- F on O's site in amorphous Ga-Zn oxide (Ga:Zn = 1:1), mean over 7 sites with 2 Ga + 1 Zn around the replaced O: DFT-HSE06 (remark: a learned potential made the glass; not checked against measurements) reaction energy for filling the oxygen vacancy with ½F₂ (charge state 0 → +1, Fermi level at the CBM, negative if favorable) -3.72 eV, reaction energy for filling the oxygen vacancy with ½F₂ (charge state +2 → +1, Fermi level at the CBM, negative if favorable) -5.02 eV
- chlorine-on-oxygen substitutional defect in amorphous indium-gallium-zinc oxide (In:Ga:Zn molar ratio of 10:1:1), at an O site originally bonded to In at 2.01 Å, In at 2.12 Å, In at 2.14 Å: HSE06 (relaxed in HSE06) (remark: a learned potential made the glass; not checked against measurements; one site in one model; includes a lasting rearrangement of the glass) reaction energy for filling the oxygen vacancy with ½Cl₂ (charge state 0 → +1, Fermi level at the CBM, negative if favorable) -1.68 eV, reaction energy for filling the oxygen vacancy with ½Cl₂ (charge state +2 → +1, Fermi level at the CBM, negative if favorable) -2.04 eV
- chlorine incorporated in place of oxygen in an amorphous Ga-Zn-O network (Ga-to-Zn ratio of 2 to 1), at an O site originally bonded to Ga at 1.82 Å, Ga at 1.84 Å, Zn at 1.95 Å: HSE06 (relaxed in HSE06) (remark: a learned potential made the glass; not checked against measurements; one site in one model) reaction energy for filling the oxygen vacancy with ½Cl₂ (charge state 0 → +1, Fermi level at the CBM, negative if favorable) -1.05 eV, reaction energy for filling the oxygen vacancy with ½Cl₂ (charge state +2 → +1, Fermi level at the CBM, negative if favorable) -2.25 eV